Simulation summary

ωB97M-V/C-PCM//B3LYP-D4 predicts that F⁻-assisted Ge–Si bond oxidation by H₂O₂ in water for the GeH₂(OH)-SiH₃ cluster model of SiGe (stepwise oxidation mechanism, with 3 additional explicit waters, etchant as a preformed complex at 1 M) (remark: this method missed its lab check; ωB97M-V's barriers for Ge and SiGe are far above those from measured etch rates) has a Gibbs energy barrier at 25 °C (largest rise from the reactants or any minimum reached first) of 67.8 kJ/mol and a log10 of the Eyring rate per bond in s⁻¹ (25 °C, 1 mol/L of preassociated etchant) of 0.9.
PBE0-D3(BJ)/SMD//B3LYP-D4 predicts that Ge–Si bond cleavage in Ge(SiH₃)(OH)₂-SiH₃ (a cluster model of SiGe) by HF in aqueous solution (no extra explicit waters, [etchant] = 1 mol/L, direct path with no adduct formed) (remark: this method missed its lab check; ωB97M-V's barriers for Ge and SiGe are far above those from measured etch rates) has a Gibbs energy barrier at 25 °C (largest rise from the reactants or any minimum reached first) of 177.0 kJ/mol and a log10 of the Eyring rate per bond in s⁻¹ (25 °C, 1 mol/L of etchant) of -18.2.
ωB97M-V/C-PCM//B3LYP-D4 predicts that the aqueous oxidation of the Si-B bond of SiF3-BH3⁻ (a cluster model of boron-doped silicon) by peracetic acid (3 additional explicit water molecules, 1 M etchant, single-step oxidation, alternative to the lowest pathway found) (remark: this method missed its lab check) has a Gibbs energy barrier at 25 °C (largest rise from the reactants or any minimum reached first) of 129.8 kJ/mol.
ωB97M-V/C-PCM//B3LYP-D4 predicts that Ge–Ge bond scission in GeH₂(OH)-GeH₃ (Ge cluster model) by aqueous OH⁻ in the presence of N(CH₃)₄⁺ (explicit solvation by 3 extra waters, 1 molar etchant in preassociated form, associative channel) (remark: this method missed its lab check; ωB97M-V's barriers for Ge and SiGe are far above those from measured etch rates) has a Gibbs energy barrier at 25 °C (largest rise from the reactants or any minimum reached first) of 53.2 kJ/mol and a log10 of the Eyring rate per bond in s⁻¹ (25 °C, 1 mol/L of preassociated etchant) of 3.5.
LC-ωPBE-D3(BJ)/SMD//B3LYP-D4 predicts that Si–O bond cleavage in Si(OH)₃-OSi(OH)₃ (a cluster model of SiO₂) by HF in aqueous solution (etchant at 1 mol/L, no additional explicit waters, associative path) (remark: this method missed its lab check) has a Gibbs energy barrier at 25 °C (largest rise from the reactants or any minimum reached first) of 99.5 kJ/mol and a log10 of the Eyring rate per bond in s⁻¹ (25 °C, 1 mol/L of etchant) of -4.6.
LC-ωPBE-D3(BJ)/SMD//B3LYP-D4 gives the wet-etch step in which water cleaves the Ge-O bond of GeF₃-OSi(OH)₃ (cluster model of Ge silicate) (associative mechanism in pure water, 3 extra explicit H2O, alternative to the lowest-energy path found) (remark: this method missed its lab check) a Gibbs energy barrier at 25 °C (largest rise from the reactants or any minimum reached first) of 51.8 kJ/mol.
PBE0-D3(BJ)/SMD//B3LYP-D4 gives Si–O bond cleavage in SiF₃-OSiH₃ (a cluster model of SiO₂) by NH₃ in aqueous solution (associative pathway, 3 additional explicit waters, etchant concentration 1 mol/L) (remark: this method missed its lab check; another of the molecules may react from a side branch more easily) a Gibbs energy barrier at 25 °C (largest rise from the reactants or any minimum reached first) of 42.6 kJ/mol and a log10 of the Eyring rate per bond in s⁻¹ (25 °C, 1 mol/L of etchant) of 5.3.
r2SCAN-D4/SMD//B3LYP-D4 gives the aqueous cleavage of the Si-H bond of SiH2(CH3)-H (a cluster model of hydrogen-rich SiC or SiCO) by HF (3 further explicit waters, etchant at 1 mol/L, direct path with no adduct) (remark: this method missed its lab check) a Gibbs energy barrier at 25 °C (largest rise from the reactants or any minimum reached first) of 85.8 kJ/mol and a log10 of the Eyring rate per bond in s⁻¹ (25 °C, 1 mol/L of etchant) of -2.2.
ωB97M-V/SMD//B3LYP-D4 predicts that Al–N bond cleavage in Al(NH₂)₂(NH₃)-NHAl(NH₂)₂(NH₃) (a cluster model of AlN) by HF together with H₃O⁺ in aqueous solution (with 3 extra waters treated explicitly, 1 mol L⁻¹ preassembled etchant, metal first coordinates the incoming group) (remark: this method missed its lab check; the metal has fewer neighbors than in many solids, so may react far more easily than its film; the metal may hold too few waters; ωB97M-V's barriers on metals are below measured ones; forms with a further bridge, which can be much lower, were left out) has a Gibbs energy barrier at 25 °C (largest rise from the reactants or any minimum reached first) of 73.0 kJ/mol and a log10 of the Eyring rate per bond in s⁻¹ (25 °C, 1 mol/L of preassociated etchant) of 0.0.
ωB97M-V/SMD//B3LYP-D4 gives H₃O⁺-promoted hydrolysis of the Ge–O bond of the SiGe oxide model cluster Ge(OH)₃-OSiH₃ in water (associative pathway, 2 additional explicit waters, etchant concentration 1 mol/L) (remark: this method missed its lab check; probably too high, as the hydronium must stay beside the bond) a Gibbs energy barrier at 25 °C (largest rise from the reactants or any minimum reached first) of 55.5 kJ/mol, a log10 of the Eyring rate per bond in s⁻¹ (25 °C, 1 mol/L of etchant) of 3.1 and a log10 of the second-order Eyring rate constant per bond in L mol⁻¹ s⁻¹ (25 °C, dilute limit) of 3.1.
ωB97M-V/C-PCM//B3LYP-D4 gives Si–O bond cleavage in Si(OH)₃-OSi(OH)₃ (a cluster model of SiO₂) by H₃PO₄ in aqueous solution (etchant at 1 mol/L, no additional explicit waters, associative path) (remark: this method missed its lab check) a Gibbs energy barrier at 25 °C (largest rise from the reactants or any minimum reached first) of 78.3 kJ/mol and a log10 of the Eyring rate per bond in s⁻¹ (25 °C, 1 mol/L of etchant) of -0.9.
LC-ωPBE-D3(BJ)/SMD//B3LYP-D4 predicts that Al–N bond cleavage in AlF₂(H₂O)-NHAl(OH)₂(H₂O) (a cluster model of AlN) by F⁻ in aqueous solution (3 additional explicit water molecules, 1 M etchant, pathway in which the metal first binds the incoming group) (remark: this method missed its lab check; the metal has fewer neighbors than in many solids, so may react far more easily than its film; the metal may hold too few waters; ωB97M-V's barriers on metals are below measured ones; forms with a further bridge, which can be much lower, were left out) has a Gibbs energy barrier at 25 °C (largest rise from the reactants or any minimum reached first) of 51.5 kJ/mol and a log10 of the Eyring rate per bond in s⁻¹ (25 °C, 1 mol/L of etchant) of 3.8.
ωB97M-V/SMD//B3LYP-D4 predicts that SiF₃-Si(SiH₃)₂GeH₃ as a SiGe cluster model, Si-Si bond oxidized by HO₂⁻(aq) (with 3 extra water molecules treated explicitly, 1 mol L⁻¹ etchant, oxidation via a multistep mechanism) (remark: this method missed its lab check) has a Gibbs energy barrier at 25 °C (largest rise from the reactants or any minimum reached first) of 37.4 kJ/mol and a log10 of the Eyring rate per bond in s⁻¹ (25 °C, 1 mol/L of etchant) of 6.2.
ωB97M-V/SMD//B3LYP-D4 predicts that the attack of HF₂⁻ on Si(C₂H₅)(CH₃)₂-OSiH₃ (a cluster representing a silylated oxide or low-κ dielectric film) that breaks the Si–O bond in water (associative pathway, 3 additional explicit waters, etchant concentration 1 mol/L) (remark: this method missed its lab check) has a Gibbs energy barrier at 25 °C (largest rise from the reactants or any minimum reached first) of 86.1 kJ/mol, a log10 of the Eyring rate per bond in s⁻¹ (25 °C, 1 mol/L of etchant) of -2.3 and a log10 of the second-order Eyring rate constant per bond in L mol⁻¹ s⁻¹ (25 °C, dilute limit) of -2.3.
PBE0-D3(BJ)/SMD//B3LYP-D4 gives the aqueous cleavage of the Si-O bond of Si(OH)2-O in the ring Si(OH)2O(SiH2O)3 (a cluster model of SiO2) by HF with HCl (explicit solvation by 3 extra waters, 1 molar etchant in preassociated form, associative channel) (remark: this method missed its lab check) a Gibbs energy barrier at 25 °C (largest rise from the reactants or any minimum reached first) of 60.0 kJ/mol and a log10 of the Eyring rate per bond in s⁻¹ (25 °C, 1 mol/L of preassociated etchant) of 2.3.
r2SCAN-D4/SMD//B3LYP-D4 gives the aqueous cleavage of the Si-O bond of SiH(GeH3)2-OH (a cluster model of SiGe) by OH⁻ (3 further explicit waters, etchant at 1 mol/L, associative path) (remark: this method missed its lab check) a Gibbs energy barrier at 25 °C (largest rise from the reactants or any minimum reached first) of 56.9 kJ/mol and a log10 of the Eyring rate per bond in s⁻¹ (25 °C, 1 mol/L of etchant) of 2.8.
PBE0-D3(BJ)/SMD//B3LYP-D4 gives the aqueous cleavage of the Sn-O bond of Sn(OH)3-OGa(OH)2(H2O) (a cluster model of an oxide of In, Ga, Zn or Sn, such as IGZO or ITO) by acid hydrolysis with H3O⁺ (extra explicit H2O: 3, etchant: 1 mol/L, reaction type: hydrolysis) (remark: this method missed its lab check; the metal has fewer neighbors than in many solids, so may react far more easily than its film; the metal may hold too few waters; ωB97M-V's barriers on metals are below measured ones; forms with a further bridge, which can be much lower, were left out) a Gibbs energy barrier at 25 °C (largest rise from the reactants or any minimum reached first) of 44.7 kJ/mol and a log10 of the Eyring rate per bond in s⁻¹ (25 °C, 1 mol/L of etchant) of 5.0.
PBE0-D3(BJ)/SMD//B3LYP-D4 gives the cleavage of the Si–Ge bond by aqueous OH⁻ in the Si(GeH₃)(OH)F-GeH₃ cluster model of SiGe (associative pathway, 3 additional explicit waters, etchant concentration 1 mol/L) (remark: this method missed its lab check; ωB97M-V's barriers for Ge and SiGe are far above those from measured etch rates) a Gibbs energy barrier at 25 °C (largest rise from the reactants or any minimum reached first) of 43.0 kJ/mol and a log10 of the Eyring rate per bond in s⁻¹ (25 °C, 1 mol/L of etchant) of 5.3.
ωB97M-V/SMD//B3LYP-D4 gives Si–Ge bond cleavage in Si(GeH₃)(SiH₃)(OH)-GeH₃ (a cluster model of SiGe) by F⁻ in aqueous solution (associative pathway, 3 additional explicit waters, etchant concentration 1 mol/L) (remark: this method missed its lab check; ωB97M-V's barriers for Ge and SiGe are far above those from measured etch rates) a Gibbs energy barrier at 25 °C (largest rise from the reactants or any minimum reached first) of 41.8 kJ/mol, a log10 of the Eyring rate per bond in s⁻¹ (25 °C, 1 mol/L of etchant) of 5.5 and a log10 of the second-order Eyring rate constant per bond in L mol⁻¹ s⁻¹ (25 °C, dilute limit) of 5.5.
LC-ωPBE-D3(BJ)/SMD//B3LYP-D4 predicts that the aqueous cleavage of the Si-Ge bond of Si(OH)2F-GeH3 (a cluster model of SiGe) by HF2⁻ (3 further explicit waters, etchant at 1 mol/L, associative path) (remark: this method missed its lab check; ωB97M-V's barriers for Ge and SiGe are far above those from measured etch rates) has a Gibbs energy barrier at 25 °C (largest rise from the reactants or any minimum reached first) of 68.9 kJ/mol and a log10 of the Eyring rate per bond in s⁻¹ (25 °C, 1 mol/L of etchant) of 0.7.
LC-ωPBE-D3(BJ)/SMD//B3LYP-D4 predicts that the cleavage of the Si–O bond by aqueous HF₂⁻ in the SiF₃-OSiF₃ cluster model of SiO₂ (associative pathway, 3 additional explicit waters, etchant concentration 1 mol/L) (remark: this method missed its lab check; rough, as its top isn't a saddle) has a Gibbs energy barrier at 25 °C (largest rise from the reactants or any minimum reached first) of 29.6 kJ/mol and a log10 of the Eyring rate per bond in s⁻¹ (25 °C, 1 mol/L of etchant) of 7.6.
ωB97M-V/SMD//B3LYP-D4 gives Si-O scission of Si(C₆H₅)(OH)₂-OSiH₃ by H2O in pure water, modelling a low-k film or a silane-derived monolayer (+3 explicit H2O, pure H2O, associative) (remark: this method missed its lab check) a Gibbs energy barrier at 25 °C (largest rise from the reactants or any minimum reached first) of 87.4 kJ/mol and a log10 of the Eyring rate per bond in s⁻¹ (25 °C, in pure water) of -2.5.
LC-ωPBE-D3(BJ)/SMD//B3LYP-D4 predicts that the aqueous cleavage of the In-O bond of InF2(H2O)-OIn(OH)2(H2O) (a cluster model of In2O3) by OH⁻ (3 further explicit waters, etchant at 1 mol/L, hydrolysis) (remark: this method missed its lab check; the metal has fewer neighbors than in many solids, so may react far more easily than its film; the metal may hold too few waters; ωB97M-V's barriers on metals are below measured ones; forms with a further bridge, which can be much lower, were left out) has a Gibbs energy barrier at 25 °C (largest rise from the reactants or any minimum reached first) of 29.6 kJ/mol and a log10 of the Eyring rate per bond in s⁻¹ (25 °C, 1 mol/L of etchant) of 7.6.
r2SCAN-D4/SMD//B3LYP-D4 predicts that water-induced Sc–N bond scission in aqueous ScCl₂(H₂O)-NHSc(OH)₂(H₂O) (a molecular model of ScN) (hydrolysis in pure H₂O, 3 explicit waters in addition to the reactants) (remark: this method missed its lab check; the metal has fewer neighbors than in many solids, so may react far more easily than its film; the metal may hold too few waters; ωB97M-V's barriers on metals are below measured ones; forms with a further bridge, which can be much lower, were left out) has a Gibbs energy barrier at 25 °C (largest rise from the reactants or any minimum reached first) of 52.8 kJ/mol and a log10 of the Eyring rate per bond in s⁻¹ (25 °C, in pure water) of 3.5.
ωB97M-V/SMD//B3LYP-D4 gives Si–N bond cleavage in SiF₃-N(CH₃)₂ (a cluster model of SiCN) by HF together with H₃O⁺ in aqueous solution (explicit solvation by 3 extra waters, 1 molar etchant in preassociated form, associative channel) (remark: this method missed its lab check; ωB97M-V's Si-N barriers are far below those from measured etch rates) a Gibbs energy barrier at 25 °C (largest rise from the reactants or any minimum reached first) of 70.8 kJ/mol and a log10 of the Eyring rate per bond in s⁻¹ (25 °C, 1 mol/L of preassociated etchant) of 0.4.
ωB97M-V/SMD//B3LYP-D4 gives the aqueous cleavage of the Si-O bond of Si(OH)3-OH by water (4 further explicit waters, in pure water, associative path) (remark: this method missed its lab check) a Gibbs energy barrier at 25 °C (largest rise from the reactants or any minimum reached first) of 87.9 kJ/mol and a log10 of the Eyring rate per bond in s⁻¹ (25 °C, in pure water) of -2.6.
r2SCAN-D4/SMD//B3LYP-D4 predicts that the aqueous oxidation of the Si-B bond of Si(OH)3-BH3⁻ (a cluster model of boron-doped silicon) by HO2⁻ (concerted oxidation with 3 additional explicit waters, etchant concentration 1 mol L⁻¹) (remark: this method missed its lab check; continuum solvation is poor at so high a charge) has a Gibbs energy barrier at 25 °C (largest rise from the reactants or any minimum reached first) of 37.5 kJ/mol and a log10 of the Eyring rate per bond in s⁻¹ (25 °C, 1 mol/L of etchant) of 6.2.
PBE0-D3(BJ)/SMD//B3LYP-D4 predicts that F⁻ cleavage of Si-C in SiF₃-C₂H₅(aq), a cluster model of a low-κ film as made or after plasma (3 extra explicit H2O, [etchant] = 1 M, associative alternative to the lowest pathway found) (remark: this method missed its lab check) has a Gibbs energy barrier at 25 °C (largest rise from the reactants or any minimum reached first) of 138.5 kJ/mol.
ωB97M-V/C-PCM//B3LYP-D4 gives the aqueous cleavage of the Si-O bond of Si(OH)3-OGe(OH)3 (a cluster model of SiGe's oxide) by OH⁻ with N(CH3)4⁺ (explicit solvation by 3 extra waters, 1 molar etchant in preassociated form, associative channel) (remark: this method missed its lab check) a Gibbs energy barrier at 25 °C (largest rise from the reactants or any minimum reached first) of 44.2 kJ/mol and a log10 of the Eyring rate per bond in s⁻¹ (25 °C, 1 mol/L of preassociated etchant) of 5.1.
r2SCAN-D4/SMD//B3LYP-D4 predicts that the SiH(SiH₃)₂-H + HO₂⁻ reaction (aqueous Si-H oxidation, cluster model of Si) (with 4 extra water molecules treated explicitly, 1 mol L⁻¹ etchant, oxidation via a multistep mechanism) (remark: this method missed its lab check) has a Gibbs energy barrier at 25 °C (largest rise from the reactants or any minimum reached first) of 42.3 kJ/mol and a log10 of the Eyring rate per bond in s⁻¹ (25 °C, 1 mol/L of etchant) of 5.4.
ωB97M-V/SMD//B3LYP-D4 predicts that Si nitride Si-N bond cleavage by HF₂⁻ (SiF₃-N(SiH₃)₂ cluster, aqueous phase) (etchant at 1 mol/L, no additional explicit waters, associative path) (remark: this method missed its lab check; with so few waters the barrier may be far off; ωB97M-V's Si-N barriers are far below those from measured etch rates) has a Gibbs energy barrier at 25 °C (largest rise from the reactants or any minimum reached first) of 52.3 kJ/mol and a log10 of the Eyring rate per bond in s⁻¹ (25 °C, 1 mol/L of etchant) of 3.6.
PBE0-D3(BJ)/SMD//B3LYP-D4 gives OH⁻ attack on the Si-O bond of Si(OH)₂F-OH in water (associative pathway, 3 additional explicit waters, etchant concentration 1 mol/L) (remark: this method missed its lab check) a Gibbs energy barrier at 25 °C (largest rise from the reactants or any minimum reached first) of 52.4 kJ/mol and a log10 of the Eyring rate per bond in s⁻¹ (25 °C, 1 mol/L of etchant) of 3.6.